DFT results

4H-silicon carbide, defect pair of interstitial C and substitutional Sc on the Si site, Si(k) site, total magnetization 0 μ_B (q = +3) and 1 μ_B (q = +2); DFT-HSE06 (remark: the same atoms are lower as another defect; one charge is never the lowest (negative U); an unsure charge correction); mass-weighted displacement ΔQ between the charge states (+3/+2): 0.89 amu^½ Å; largest displacement of an atom between the charge states (+3/+2): 0.08 Å
additional nickel atom in the amorphous Zr2Al2O7 matrix, cell average, taking the minimum-energy configuration from each cell; PBEsol on r2SCAN geometries (remark: not checked against measurements; a learned potential made the glass); transition level above valence band (+3/+2): 0.75 eV; transition level above valence band (+2/+1): 1.55 eV